Formula, Symmetry, Functional, Result
SrMg5P4, "P-3m1, #164", r2SCAN+rVV10, ρ_calc 2.62 g/cm^3; formation energy with respect to competing phases 20 meV atom⁻¹; atomisation energy per atom 3.48 eV per atom
SbTeBr, "P3m1, #156", the RPA on formation and cohesion (on r2SCAN's orbitals), RPA formation energy -0.36 eV per atom; RPA cohesive energy 2.40 eV per atom
AgGeF6, "P-1, #2", HSE06, theoretical direct gap Eg^dir 3.09 eV
SrCoF5, "P2_1/c, #14", r2SCAN+U, B0 64 GPa